DFT results

| crystal | case | functional | remark | ΔEB(In 1s, initial state) with respect to the pristine-film In average [eV] | initial-state chemical shift of the In 1s XPS binding energy from the same atom's defect-free value [eV] |
|---|---|---|---|---|---|
| low-density amorphous structure of InGaZnO4 at 5.24 grams per cubic centimetre | In atom (bonded to 6 O; 3.96 Å from the defect) at interstitial H (charge -1; as a hydroxyl; nearest metals Ga at 2.5 Å, In at 2.6 Å, In at 2.9 Å, Ga at 2.9 Å and In at 3.0 Å) | r2SCAN | not checked against measurements; a learned potential made the glass; metals trap two of the electrons, and in HSE06 such forms are almost never as stable as charge +1; includes a lasting rearrangement of the glass; without the cell's charged background, about 0.2 eV higher per unit of positive charge; with the core hole its sign may differ | -0.05 | -0.06 |